InAl3P2Sb2 [P-4m2] by GW (G0W0@r2SCAN) → calculated VBM–CBM gap 1.9 eV
Sc2C [P-3m1], +1% biaxial strain in the (0001) plane, other dimensions held by HSE06 hybrid DFT → calculated VBM–CBM gap 0.0 eV
chalcopyrite AgAlSe2, -2% uniaxial strain along [100] by HSE06 hybrid DFT → calculated VBM–CBM gap 2.3 eV; vs lab value: unstrained AgAlSe2 (chalcopyrite, I-42d): band gap = 2.55 eV
chalcopyrite CuInSe2 [I-42d] by revPBE0 → calculated VBM–CBM gap 1.4 eV; vs lab value: band gap = 1.04 eV (chalcopyrite)